DFT results

Q: What does DFT-LDA give for Mn at the Σ7 (111) twist grain boundary in fcc Cu (occupying Cu lattice sites, 0.86 solutes per nm²) (remark: the solute changed the boundary's structure)?
A: The magnetic moment of the Mn solute is 3.40 μB.

Task: estimate the optB88-vdW//rev-vdW-DF2 result for AlF2I* ⟶ AlF2* + I* at the Al-terminated (110) facet of γ-phase TiAl (remark: this method puts whole depositions too far uphill).
Answer: reaction energy (each species adsorbed separately) 0.29 eV

Q: What does r2SCAN+rVV10 give for N2 adsorbed on fluorinated monoclinic HfO2(-111), with 18.3 F per nm² (coverage 0.76 per nm², intact) (remark: the surface is metastable, as it has a lower form)?
A: The net Bader charge on the adsorbate is 0.02 e and the vacuum level shift on adsorption is -0.15 eV.

Q: What does r2SCAN meta-GGA give for SiO2 in #152 (α-quartz phase, (10-10) biaxial tension with equal in-plane strains, zero out-of-plane normal stress)?
A: The strain normal to the plane (at 0.8% biaxial strain) is -0.3 %, the strain normal to the plane (at 2% biaxial strain) is -0.4 %, the strain normal to the plane (at 4% biaxial strain) is -0.4 %, the strain normal to the plane (at 4.5% biaxial strain) is -0.2 %, the strain normal to the plane (at 5% biaxial strain) is -0.1 % and the strain normal to the plane (at 6% biaxial strain) is -0.5 %.

Q: What does r2SCAN-D4//ωB97X-D3(BJ) give for gaseous MoO (name: molybdenum monoxide) (remark: not checked against measurements)?
A: The vertical ionization energy is 7.72 eV and the vertical electron affinity is 0.86 eV.

Task: estimate the transition-state theory on r2SCAN+rVV10 (no better than guessing on published processes) result for the initial uptake of Hf(NO3)4 with no inhibitor on amorphous Si3N4 bearing 4.3 NH2 and 4.3 NH nm⁻² compared with amorphous SiO2 bearing 4.1 OH nm⁻² (gas-phase precursor at a pressure of 10 Pa) (remark: this method missed its lab check on sticking probabilities; first steps on ideal surfaces, not a film's selectivity; one patch of a glass that a learned potential made; the limits are for a further step that takes 1 s or no time; the slab has a lower form; this approach missed its lab check on selectivity; uptake on Si3N4 may be too high).
Answer: lower limit of log10 of the uptake rate on Si3N4 over that on SiO2 (150 °C) 0.0 and upper limit of log10 of the uptake rate on Si3N4 over that on SiO2 (150 °C) 1.8

Q: What does r2SCAN meta-GGA give for an In atom (bonded to 6 O; 3.99 Å from the defect) at an O vacancy holding one H (charge +1; as H on metal; the missing O was bonded to 2 In, 1 Ga and 1 Zn; nearest metals In at 2.0 Å, In at 2.2 Å, Zn at 2.5 Å, Ga at 2.8 Å and Zn at 3.6 Å) in amorphous In-Ga-Zn oxide (In:Ga:Zn = 5:1:3) (remark: not checked against measurements; a learned potential made the glass; the structure isn't a minimum in HSE06; without the cell's charged background, about 0.2 eV higher per unit of positive charge; with the core hole its sign may differ)?
A: The initial-state In 1s binding-energy shift (relative to its element's mean in the defect-free film) is -0.25 eV and the initial-state In 1s binding-energy shift (relative to the same atom without the defect) is -0.04 eV.

Task: estimate the DD-RSH-CAM result for Ag_{Ge} in zinc-blende GeSi in #216 (remark: less sure for a partly filled d or f shell).
Answer: transition level above valence band (+1/0) 0.20 eV, transition level below conduction band (+1/0) 0.81 eV, transition level above valence band (0/-1) 0.54 eV and transition level below conduction band (0/-1) 0.47 eV

Q: What does ωB97M-V/C-PCM//B3LYP-D4 give for the aqueous cleavage of the Ge-H bond of GeH(SiH3)F-H (a cluster model of SiGe) by HF2⁻ (3 further explicit waters, etchant at 1 mol/L, an alternative to the lowest path found, direct path with no adduct) (remark: this method missed its lab check; ωB97M-V's barriers for Ge and SiGe are far above those from measured etch rates)?
A: The Gibbs energy barrier at 25 °C (largest rise from the reactants or any minimum reached first) is 123.4 kJ/mol.

Task: estimate the B3LYP-D4/C-PCM with 12 explicit outer waters result for [Al(C4H2O4)(H2O)4]+ in aqueous media (octahedral, singlet, ligand bound by 2 carboxyl O; ligand, in any protonation state: maleate).
Answer: mean bond length from Al to the ligand's carboxyl O 1.851 Å, mean bond length from Al to water 1.923 Å, number of hydrogen bonds donated to the outer waters 8 and number of hydrogen bonds accepted from the outer waters 3

Q: What does r2SCAN-D4//ωB97X-D3(BJ) give for the reactant complex of the gas-phase protolysis GaF3 + HCl → GaClF2 + HF (singlet) (remark: not checked against measurements)?
A: The enthalpy at 298 K relative to the separated reactants is -50.7 kJ/mol.

Q: What does r2SCAN+rVV10 give for monoclinic P21/c Hf0.5Zr0.5O2 doped with 6.25% Si on the cation sites (lattice-matched to the polar phase's (001) plane under -1% biaxial strain, own minimum-energy orientation, cation disorder from a single Hf15Zr15Si2O64 SQS) (remark: the monoclinic phase is strongly distorted)?
A: The density is 7.715 g/cm³ and the effective polar phonon frequency is 345 cm-1.

Task: estimate the PBEsol with spin–orbit coupling + Landauer transport result for a junction of two fcc Ir(111) electrodes with 6.9 B atoms per nm² between them (bottom to top, close-packed rows parallel, leads twinned) (remark: the same calculation in r2SCAN missed its lab check on sharp joins of pure metals; an idealized interface).
Answer: specific resistance 0.736 fΩ m², mean electron reflection probability 57.1 % and Landauer conductance per area 0.7765 ×10¹⁵ S/m²

Task: estimate the HSE06 hybrid DFT result for Mg_{Si} in β-Si3N4 (global-minimum configuration found for each charge state) (remark: the supercell may bias an open shell's anisotropy; not checked against measurements).
Answer: lowest principal value of the elastic dipole (positive if it expands the crystal) (charge -1, Fermi level at the valence band top) 12.4 eV, middle principal value of the elastic dipole (positive if it expands the crystal) (charge -1, Fermi level at the valence band top) 15.6 eV and highest principal value of the elastic dipole (positive if it expands the crystal) (charge -1, Fermi level at the valence band top) 19.9 eV

Task: estimate the r2SCAN meta-GGA result for interstitial H (charge -1) in low-density amorphous InGaZnO4 (4.75 g/cm³) (remark: not checked against measurements; a learned potential made the glass; without the cell's charged background, about 0.2 eV higher per unit of positive charge; with the core hole its sign may differ; some sites aren't minima in HSE06; some sites include a lasting rearrangement of the glass; most sites probably have a lower form).
Answer: initial-state O 1s binding-energy shift (averaged over the O within 4 Å of the defect, relative to the same atoms without it, mean over 32 sites) -0.19 eV, initial-state O 1s binding-energy shift (averaged over the O within 4 Å of the defect, relative to the same atoms without it, lowest of 32 sites) -0.49 eV and initial-state O 1s binding-energy shift (averaged over the O within 4 Å of the defect, relative to the same atoms without it, highest of 32 sites) 0.15 eV

Q: What does DD-PBE0 give for amorphous indium gallium oxide (1:2 In:Ga) with one O replaced by N (averaged over sites, EF = CBM, ½N2 and ½O2 references) (remark: a learned potential made the glass; not checked against measurements, and a related check on crystals missed)?
A: The formation energy (charge +1) is 6.14 eV and the formation energy (charge -1) is 3.16 eV.

Task: estimate the LAK on r2SCAN geometries result for a Zn atom (bonded to 5 O at 1.96 to 2.24 Å) in non-crystalline In–Ga–Zn oxide with [In]:[Ga]:[Zn] = 2:1:2 (undefected host, quenched structure no. 2) (remark: such values missed their lab check; a learned potential made the glass).
Answer: quadrupole coupling C_Q of ⁶⁷Zn -21.5 MHz

Q: What does r2SCAN meta-GGA give for F bound to a monovacancy in Ti in #194 (F coordinated by 5 Ti, vacancy formation energy included, F from HF releasing H2) (remark: not checked against measurements)?
A: The solution energy (without zero-point energy) is 0.55 eV and the solution energy (with zero-point energy) is 0.49 eV.

Task: estimate the r2SCAN+rVV10 result for tetragonal P42/nmc Hf0.5Zr0.5O2 with Sr substituting 3.12% of the cation sites and charge-compensating vacancies on 1.56% of the O sites (lattice-matched to the polar phase's (111) plane under +1% biaxial strain, own minimum-energy orientation, cation disorder from a single Zr16Hf15SrO63 SQS) (remark: the tetragonal cell is distorted, and is tetragonal only on average).
Answer: mean Born effective charge of Sr 2.59 e, mean Born effective charge of Hf 5.26 e, mean Born effective charge of Zr 5.38 e and mean Born effective charge of O -2.66 e

Task: estimate the harmonic transition-state theory on optB88-vdW//rev-vdW-DF2 result for I loss from SiI3N(CH3)2* to give SiI2N(CH3)2* and I* on the Si-terminated (10-11) facet of hexagonal-phase MoSi2 (remark: the same calculation in rev-vdW-DF2 missed its lab check on barriers; the surface itself rearranges).
Answer: log10 of the forward rate constant in s⁻¹ (200 °C) 10.2, log10 of the forward rate constant in s⁻¹ (300 °C) 10.7, log10 of the forward rate constant in s⁻¹ (400 °C) 11.0, log10 of the backward rate constant in s⁻¹ (300 °C, per site at unit coverages) -0.6 and log10 of the reaction probability per collision from the gas (300 °C) -0.1

Q: What does ωB97M-V//ωB97X-D3(BJ) give for the gas-phase dissociation In(OiPr)2 → In(OiPr) + OiPr (remark: not checked against measurements)?
A: The bond dissociation energy at 0 K is 1.23 eV.

Task: estimate the harmonic transition-state theory on rev-vdW-DF2 result for the surface reaction SiCl2_ad → SiCl_ad + Cl_ad on Si-precovered, Si-terminated C54-TiSi2(111) (17.6 Si_ad nm⁻²) (supercell area of 1.36 nm²) (remark: this method missed its lab check on clean surfaces' barriers; the layer has a lower arrangement that the search missed; the surface itself rearranges; the layer rearranges into a lower form than its reference; the search may have missed a lower arrangement of the layer).
Answer: log10 of the reaction probability per collision from the gas (300 °C) 0.0

Q: What does r2SCAN-D4//ωB97X-D3(BJ) give for gaseous MoO(NH2)⁻ (triplet, anion of: amidooxomolybdenum)?
A: The electronic energy of the quintet relative to the triplet is -0.01 eV.

Task: estimate the r2SCAN meta-GGA result for bcc W Σ9(114)[1-10] STGB (interstitial B at the boundary) (1 B atom per 0.21 nm² of GB, loaded normal to the GB at 0 K, lateral dimensions fixed, 34-site bicrystal, minimum width 4.5 Å, GB spacing 13 Å, strain relative to the clean bicrystal length, tension positive).
Answer: normal stress (at 18% strain) 45.1 GPa and normal stress (at 18.75% strain) 45.7 GPa

Task: estimate the harmonic transition-state theory on r2SCAN+rVV10//rev-vdW-DF2 result for the reaction NH3* + F* → NH2* + HF* on Mo(110) precovered with 7.1 F per nm² (1.12 nm² cell) (remark: the same calculation in rev-vdW-DF2 missed its lab check on clean surfaces' barriers; the layer rearranges into a higher form than its reference, and a lower one may exist; an adsorbed state may be short-lived).
Answer: log10 of the backward rate constant in s⁻¹ (300 °C, per site at unit coverages) 12.6

Task: estimate the scalar-relativistic MP2 result for an isolated pair of neutral Fe and Br atoms (lowest electronic state found, classical scattering by the repulsive part of the potential, by centre-of-mass energy) (remark: not checked against measurements; less sure, as one determinant describes the pair poorly).
Answer: momentum-transfer cross section (at 100 eV) 3.71 Å², momentum-transfer cross section (at 300 eV) 2.34 Å² and momentum-transfer cross section (at 1000 eV) 1.27 Å²

Task: estimate the r2SCAN+rVV10 result for gadolinium-doped Al0.83Sc0.17N, hexagonal BN-like polymorph with planarity enforced, 4.17% cation-site doping (zero stress, one Al38Sc8Gd2N48 special quasirandom structure (SQS)) (remark: not checked against measurements).
Answer: energy relative to the wurtzite phase 173.1 meV per formula unit

Task: estimate the rev-vdW-DF2 result for the reaction Rh(EtCp)(cod)(g) + 9/4 CH3CH2OH(g) → Rh(s) + 9/4 CH2CO(g) + 15/2 C2H4(g) (cod: 1,5-cyclooctadiene) (remark: this method missed its lab check, putting depositions too far uphill).
Answer: electronic reaction energy 7.59 eV, reaction free energy with each gas at 1 bar (200 °C) 1.36 eV, reaction free energy with each gas at 1 bar (300 °C) 0.22 eV and reaction free energy with each gas at 1 bar (400 °C) -0.91 eV

Q: What does r2SCAN meta-GGA give for a freestanding 1.7 nm (100) film of CuAl2 in #140 (17 atomic planes, both surfaces truncated at the Al plane 1.09 Å above the next Al plane, current in the [010] direction at 300 K) (remark: not checked against measurements)?
A: The ballistic conductance per width is 17.5 G₀/nm, the ballistic conductance per cross-sectional area is 0.799 ×10¹⁵ S/m², the ratio to the bulk's ballistic conductance per area is 0.861 and the ratio to the bulk's conductivity (at the same constant relaxation time) is 0.740.

Task: estimate the RPBE//rev-vdW-DF2 result for Cl* on Si-precovered, Co/Si-terminated CoSi(100) (16.6 Si*/nm²) (supercell area of 1.56 nm²) (remark: the same calculation in rev-vdW-DF2 missed its lab check on clean surfaces; the surface itself rearranges; the layer rearranges into a lower form than its reference).
Answer: adsorption energy (negative if bound) -3.94 eV

Task: estimate the rev-vdW-DF2 result for Cu_3 cluster on 1L-MoS2 (lowest-energy structure found, unreacted with the surface) (remark: the same calculation in r2SCAN+rVV10 missed its lab check).
Answer: binding energy per atom against isolated adatoms (positive if bound) 0.55 eV, energy to detach one atom as an isolated adatom 0.92 eV, energy per atom relative to the bulk metal 1.64 eV and binding energy per atom against free atoms (positive if bound) 1.95 eV

Q: What does B2GP-PLYP-D3(BJ)//ωB97X-D3(BJ) give for the gas-phase dissociative electron attachment e⁻ + In(hmds) → In⁻ + hmds (hmds: bis(trimethylsilyl)amido) (remark: not checked against measurements; an atom's spin-orbit lowering may be too small)?
A: The thermochemical threshold energy at 0 K is 3.50 eV.